formula & space group & system & functional & surface energy γ [J/m²] \\
\hline
Mg15BeTe8S8 & C2 & (22-1) surface & DFT-r2SCAN & 0.5 \\